{"formula": "tetragonal Ni2Y3Zn (1 0 1)", "sg": "P4/mmm, tetragonal", "case": "thickness t = 6.5 Å", "xc": "DFT-PBEsol", "density of states N(E) averaged over approximately EF ± 0.2 eV [states/eV per atom]": 0.914}
{"formula": "orthorhombic Hf3Mo2Pd", "sg": "Cmmm, orthorhombic", "xc": "hybrid DFT (HSE06)", "density of states N(E) averaged over approximately EF ± 0.4 eV [states/eV per atom]": 0.799}
{"formula": "hexagonal AsAuCa (11-20)", "sg": "P63mc, hexagonal", "case": "thickness t = 6.6 Å", "xc": "DFT (r2SCAN)", "computed smallest valence-to-conduction band gap at the same k-point [eV]": 1.532}
{"formula": "arsenic dioxide (AsO2)", "case": "2D sheet", "xc": "HSEsol", "IP [eV]": 9.9}
{"formula": "Sc6ZnSb2", "sg": "P-62m", "xc": "SG4", "density of states N(E) averaged over approximately EF ± 0.4 eV [states/eV per atom]": 1.284}
{"formula": "β-osmium tetraphosphide (0 0 1)", "case": "thickness t = 18.7 Å", "xc": "hybrid DFT (HSE06)", "computed smallest valence-to-conduction band gap at the same k-point [eV]": 1.235, "measured": "bulk OsP4 (h, triclinic, P-1): band gap = 0.6 eV (powder, 450 to 500 K, thermal gap, twice the resistivity activation energy, resistivity vs temperature)"}
{"formula": "monoclinic Rb2Te5", "sg": "C2/m, monoclinic", "xc": "sX-LDA", "computed band gap [eV]": 0.7}
{"formula": "rhombohedral Ni3Pd2", "sg": "R-3m, rhombohedral", "xc": "MACE-MPA-0 (machine-learned potential)", "formation energy [eV/atom]": 0.1}
{"formula": "monoclinic Au2Sc2Zn3 (1 0 0)", "sg": "C2/m, monoclinic", "case": "thickness t = 4.4 Å", "xc": "r2SCAN+rVV10", "density of states N(E) averaged over approximately EF ± 0.2 eV [states/eV per atom]": 0.671}
{"formula": "tetragonal GeS4Sc5 (1 0 0)", "sg": "I4/m, tetragonal", "case": "thickness t = 8.2 Å", "xc": "r2SCAN+D3(BJ)-ATM", "surface energy γ [J/m^2]": 1.2}
{"formula": "monoclinic AlInN4Y2", "sg": "Pm, monoclinic", "case": "neutral missing Y atom (VY) (site 1 of 2), 32-atom supercell, elemental reference states", "xc": "hybrid DFT (HSE06)", "remark": "doubtful: it includes the strain energy of another functional's geometry", "energy of formation [eV]": 10.1}
{"formula": "δ-tungsten carbide", "case": "Sc on the W site (ScW), 1-in-18 replacement", "xc": "PET-OMat-S (machine-learned potential)", "substitution energy E_sub [eV]": 0.6}